First-principles data

Sr(BrO₃)₂ (strontium bromate) in Cc, monoclinic | GW (G₀W₀@r2SCAN) | calculated band gap: 7.60 eV